When EuNiAl4Si2 [P4/mmm] is calculated with r2SCAN meta-GGA, the interband ε2 (0.5 eV) is 34, the interband ε2 (0.75 eV) is 28, the interband ε2 (1 eV) is 24, the interband ε2 (1.25 eV) is 24, the interband ε2 (1.5 eV) is 22 and the interband ε2 (2 eV) is 22. When Ca2RhIrSn4 intermetallic [Amm2] is calculated with r2SCAN meta-GGA, the interband ε2 (3 eV) is 12 and the interband ε2 (5 eV) is 8.5. When RuOF [P4_12_12] is calculated with r2SCAN meta-GGA, the interband ε2 (3 eV) is 6.6 and the interband ε2 (5 eV) is 2.8. We ran r2SCAN meta-GGA on Hf5C4N [Immm] and found that its interband ε2 (3 eV) is 9.2 and its interband ε2 (5 eV) is 8.3. We ran r2SCAN meta-GGA on Ba2MgAg4Ga3 intermetallic [P-4m2] and found that its interband ε2 (0.5 eV) is 84, its interband ε2 (0.75 eV) is 45, its interband ε2 (1 eV) is 36, its interband ε2 (1.25 eV) is 24, its interband ε2 (1.5 eV) is 21 and its interband ε2 (2 eV) is 13. When PtCu4Ga intermetallic [P-3m1] is calculated with r2SCAN meta-GGA, the interband ε2 (0.5 eV) is 52, the interband ε2 (0.75 eV) is 40, the interband ε2 (1 eV) is 23, the interband ε2 (1.25 eV) is 17, the interband ε2 (1.5 eV) is 14 and the interband ε2 (2 eV) is 8.6. When Mg7In5 [C2/m] is calculated with r2SCAN meta-GGA, the interband ε2 (0.5 eV) is 203, the interband ε2 (0.75 eV) is 106, the interband ε2 (1 eV) is 69, the interband ε2 (1.25 eV) is 57, the interband ε2 (1.5 eV) is 34 and the interband ε2 (2 eV) is 16. When ScPTe [Pmm2] is calculated with r2SCAN+rVV10, the interband ε2 (0.5 eV) is 9.2, the interband ε2 (0.75 eV) is 10, the interband ε2 (1 eV) is 7.4, the interband ε2 (1.25 eV) is 8.1, the interband ε2 (1.5 eV) is 8.8 and the interband ε2 (2 eV) is 12. When Zr4Rh [Cc] is calculated with r2SCAN meta-GGA, the interband ε2 (0.5 eV) is 99, the interband ε2 (0.75 eV) is 72, the interband ε2 (1 eV) is 53, the interband ε2 (1.25 eV) is 42, the interband ε2 (1.5 eV) is 36 and the interband ε2 (2 eV) is 26. We ran r2SCAN+rVV10 on AuBiSb2 (gold bismuth antimonide) [C2/m] and found that its interband ε2 (0.5 eV) is 85, its interband ε2 (0.75 eV) is 80, its interband ε2 (1 eV) is 65, its interband ε2 (1.25 eV) is 61, its interband ε2 (1.5 eV) is 56 and its interband ε2 (2 eV) is 22. When ScCu4Zn intermetallic [F-43m] is calculated with r2SCAN meta-GGA, the interband ε2 (0.5 eV) is 61, the interband ε2 (0.75 eV) is 38, the interband ε2 (1 eV) is 36, the interband ε2 (1.25 eV) is 33, the interband ε2 (1.5 eV) is 40 and the interband ε2 (2 eV) is 20. We ran r2SCAN meta-GGA on La3Pd4Cu2 intermetallic [C2/m] and found that its interband ε2 (3 eV) is 14 and its interband ε2 (5 eV) is 6.4.